DFT results

SrPbNb₂O₆ (space group Fm-3m) by r2SCAN+rVV10 (remark: doubtful: the cell and its end members may not have kept one structure) => mixing enthalpy with respect to Pm-3m PbNbO₃ and Pm-3m SrNbO₃ 0.475 meV/atom